First-principles data

r2SCAN0 predicts that InSb3S3Te3 [Pm, #6] has a calculated Eg of 1.1 eV.
r²SCAN predicts that CrCd3Te4 [P-43m, #215] (using the CrCu3Te4 cell parameters) has a density of electronic states g(E) within roughly 0.2 eV on either side of the Fermi level of 0.434 states/eV per atom, a near-EF spin polarization of 97.11 % and a largest on-site spin moment of 3.646 μB.
GGA-PBEsol gives Zn2MoO4 [C2/c, #15] (uniaxial [010] strain of -1.2%) an average volume per atom of 13 A^3/atom.
r2SCAN+rVV10 gives BaPbTa2S6 [P4/mmm, #123] an average volume per atom of 22 A^3/atom.
GGA-PBEsol predicts that Sr4Sb2O [I4mm, #107] has a calculated Eg of 0.9 eV.
PET-MAD-S 1.6 (machine-learned potential) gives AgHg2GaS4 [I-42m, #121] (remark: without LO-TO splitting) a highest optical phonon frequency at Γ of 331 cm-1.
GGA-PBEsol gives CoPt [R-3m, #166] (under 10 GPa) a magnetic moment per atom of 1.0 Bohr magnetons per atom. Experimentally, CoPt (L1_0, P4/mmm) at ambient pressure has a saturation moment per atom of 0.95 μB (sample only partially ordered, neutron diffraction).
r²SCAN gives ordered CdS0.4Te0.6 [R-3m, #166] a calculated Eg of 0.0 eV.
r²SCAN predicts that HfNbSi2C4 [P3m1, #156] has a density of 6.153 g/cm3, an average distance from each atom to its closest neighbor of 1.968 angstrom, a unit-cell edge length a of 3.272 angstrom, a lattice constant c of 10.93 angstrom and a mean distance between the niobium site and the 4 closest atoms of 2.062 angstrom.
WC gives a 2D form of magnesium chloride (MgCl2) (ε_biax = -0.5% in plane) a harmonic mean of the directional hole effective masses of 0.925 m_e, a ΔE vs. the undeformed cell of 0.260 meV atom⁻¹ and an average in-plane stress (tensile positive) of -0.248 N/m.
mTASK gives W3MoO12 [I4mm] (at 9 GPa) a calculated smallest direct gap of 1.130 eV.
LDA predicts that Sr5Ge3O8 [I4mm, #107] has an effective mass of electrons of 0.40 m_e.
PET-MAD-S 1.6 (machine-learned potential) predicts that ordered GeS0.375Se0.5Te0.125 [P4/mmm, #123] has a ΔHf of -0.1 eV per atom.
SOGGA gives BaSrPb2Te4 [P2/m] a lowest optical-branch frequency at the BZ center (negative for an imaginary mode) of 31.14 cm-1.
MACE-MPA-0 (machine-learned potential) predicts that La4Si2O [I4/mmm] has an elastic stiffness coefficient c44 of 14.83 GPa, a Poisson's ratio νH in the Hill approximation of 0.327, a vL (polycrystal) of 4.002 km/s, a polycrystalline shear wave velocity of 2.030 km/s and a Debye temperature from elastic constants of 227.2 K.
MS1 gives N [C2221] (at 0.5 GPa) a median photon energy hν for optical transitions of 12.35 eV.